Computed values

Q: What does HSE06 give for CaPt<sub>2</sub>ZnSi in #129?
A: The DOS near E<sub>F</sub> (about ±0.4 eV) is 0.381 states/eV per atom.

Task: estimate the HSE06 result for MgRhZn in #107.
Answer: DOS near E<sub>F</sub> (about ±0.4 eV) 0.221 states/eV per atom

Task: estimate the LDA+SOC result for SnW3Se8 in P-3m1.
Answer: DOS near E<sub>F</sub> (about ±0.4 eV) 0.570 states/eV per atom

Task: estimate the HSE06 result for Ti4AuSbN2 in P-6m2.
Answer: DOS near E<sub>F</sub> (about ±0.4 eV) 0.546 states/eV per atom

Q: What does PBEsol give for Fe<sub>6</sub>Ga<sub>2</sub>B in #157?
A: The DOS near E<sub>F</sub> (about ±0.4 eV) is 0.747 states/eV per atom, the spin polarisation in the vicinity of the Fermi level is -31.42 % and the maximum atom-resolved spin moment is 2.314 Bohr magnetons.

Q: What does PBEsol give for a neutral Te interstitial in Hf<sub>6</sub>NiTe<sub>2</sub> in #157 (27-atom host supercell)?
A: The DOS near E<sub>F</sub> (about ±0.4 eV) is 0.730 states/eV per atom.

Q: What does vdW-DF3-opt1 give for Pt3NiCuAl3 in R3?
A: The DOS near E<sub>F</sub> (about ±0.4 eV) is 0.419 states/eV per atom.

Task: estimate the SCAN+rVV10 result for Ti<sub>2</sub>TaW<sub>3</sub>N<sub>6</sub> in #25.
Answer: DOS near E<sub>F</sub> (about ±0.4 eV) 0.203 states/eV per atom

Q: What does LDA give for a neutral Ir-on-Nb antisite in NbFeIrAl in #216 (32-atom host supercell)?
A: The DOS near E<sub>F</sub> (about ±0.4 eV) is 0.606 states/eV per atom, the spin polarisation in the vicinity of the Fermi level is 39.47 %, the total spin moment m<sub>s</sub> of the cell is 7.795 Bohr magnetons and the maximum atom-resolved spin moment is 1.531 Bohr magnetons.

Task: estimate the r2SCAN+D3(BJ)-ATM result for Ge incorporated on the Sn sublattice in Ca<sub>3</sub>ZnAl<sub>3</sub>Sn<sub>2</sub> in #157 (1/12 substitution).
Answer: DOS near E<sub>F</sub> (about ±0.4 eV) 0.315 states/eV per atom

Q: What does MS-B86bl give for NiCu3 in R-3m?
A: The DOS near E<sub>F</sub> (about ±0.4 eV) is 0.626 states/eV per atom.

Task: estimate the rMS-RPBEl result for As incorporated on the Pt sublattice in Pt<sub>2</sub>In<sub>3</sub> in #164 (1/12 substitution).
Answer: DOS near E<sub>F</sub> (about ±0.4 eV) 0.266 states/eV per atom

Q: What does PBEsol give for Sr incorporated on the Y sublattice (next to 12 Y) in CaY<sub>3</sub> in #187 (1/27 substitution)?
A: The DOS near E<sub>F</sub> (about ±0.4 eV) is 1.661 states/eV per atom.

Q: What does AM05 give for neutral C in an interstitial position in ZrBi in #129 (32-atom host supercell)?
A: The DOS near E<sub>F</sub> (about ±0.4 eV) is 0.610 states/eV per atom.

Task: estimate the SOGGA11 result for NiCu15 in P-6m2.
Answer: DOS near E<sub>F</sub> (about ±0.4 eV) 0.380 states/eV per atom

Q: What does r2SCAN+rVV10 give for a neutral Ir-on-Te antisite in Zr6IrTe2 in P31m (27-atom cell)?
A: The DOS near E<sub>F</sub> (about ±0.4 eV) is 0.759 states/eV per atom.

Task: estimate the HSE06 result for Ag incorporated on the Cu sublattice in La<sub>2</sub>CuIn<sub>7</sub> in #99 (1/4 substitution).
Answer: DOS near E<sub>F</sub> (about ±0.4 eV) 0.316 states/eV per atom

Task: estimate the LDA result for Sn incorporated on the Si sublattice in B2 FeSi (1/16 substitution).
Answer: DOS near E<sub>F</sub> (about ±0.4 eV) 0.533 states/eV per atom

Q: What does r2SCAN+SOC give for a neutral Ta-on-Zr antisite in Hf<sub>3</sub>Zr<sub>3</sub>TaN<sub>8</sub> in #166 (30-atom host supercell)?
A: The DOS near E<sub>F</sub> (about ±0.4 eV) is 0.300 states/eV per atom.

Task: estimate the r2SCAN result for vanadium incorporated on the Nb sublattice (site 2 of 3) in ordered Ta<sub>0.25</sub>Nb<sub>0.75</sub>N in #25 (8.33% V doping).
Answer: DOS near E<sub>F</sub> (about ±0.4 eV) 0.195 states/eV per atom

Task: estimate the PBEsol result for Ge substituting for Si in Ca2Pd3Si in R-3m (12.5% Ge).
Answer: DOS near E<sub>F</sub> (about ±0.4 eV) 0.371 states/eV per atom

Q: What does optB88-vdW give for a neutral Nb interstitial in NbW<sub>2</sub>MoS<sub>8</sub> in #25 (24-atom host supercell) (remark: doubtful: the cells may differ in a second way, such as a distortion that only some of them made, so their differences needn't come from the stated change)?
A: The DOS near E<sub>F</sub> (about ±0.4 eV) is 0.272 states/eV per atom.

Q: What does HISS give for MgSn<sub>4</sub>Se<sub>5</sub> in #12?
A: The DOS near E<sub>F</sub> (about ±0.4 eV) is 0.033 states/eV per atom.

Q: What does PBEsol give for Pd<sub>2</sub>InF<sub>8</sub> in #12?
A: The DOS near E<sub>F</sub> (about ±0.4 eV) is 0.239 states/eV per atom.